Computed values

| Compound | Symmetry | Functional | Enthalpy of formation [eV/atom] |
|---|---|---|---|
| Na2MgSe2 | P21/c | r2SCAN+rVV10 | -1.36 |